Computed values

Formula	Symmetry	Case	Method	Result
V₂MoAu	P4/mmm, no. 123	-	DFT-HSE06	lowest optical-branch frequency at the BZ center (negative for an imaginary mode) 118.8 cm-1
CuAu-ordered Ga₀.₅Al₀.₅N	-	at 6 GPa	DFT-PBEsol	lowest optical-branch frequency at the BZ center (negative for an imaginary mode) 252.6 cm-1; direction-averaged lattice contribution to the thermal conductivity at 300 K 158.7 W/(m·K); lattice contribution to the thermal conductivity normal to the c axis at 300 K 173.9 W/(m·K); c-axis lattice thermal conductivity at 300 K 128.1 W/(m·K); average lattice thermal conductivity of the isotopically pure crystal at 300 K 172.0 W/(m·K)
ordered In₀.₅Ga₀.₅N	R3m, no. 160	-	DFT-r2SCAN	lowest optical-branch frequency at the BZ center (negative for an imaginary mode) 64.04 cm-1
Ga₃PAs₂	I4̄m2, no. 119	-	DFT-PBEsol	lowest optical-branch frequency at the BZ center (negative for an imaginary mode) 71.88 cm-1; direction-averaged lattice contribution to the thermal conductivity at 300 K 30.77 W/(m·K); lattice contribution to the thermal conductivity normal to the c axis at 300 K 33.54 W/(m·K); average lattice thermal conductivity of the isotopically pure crystal at 300 K 31.35 W/(m·K)
BiTeSe	C2/m, no. 12	-	DFT-PBEsol	lowest optical-branch frequency at the BZ center (negative for an imaginary mode) 39.64 cm-1
NaCrTiS₄	Cm, no. 8	-	MACE-MPA-0 (machine-learned potential)	lowest optical-branch frequency at the BZ center (negative for an imaginary mode) 47.59 cm-1
ZnMoO₄ (zinc molybdenum oxide)	I4₁/a, no. 88	at 4 GPa	DFT-PBEsol	lowest optical-branch frequency at the BZ center (negative for an imaginary mode) -69.46 cm-1
Sc₂NiAg	P4/mmm, no. 123	-	SevenNet-0 (machine-learned potential)	lowest optical-branch frequency at the BZ center (negative for an imaginary mode) 85.13 cm-1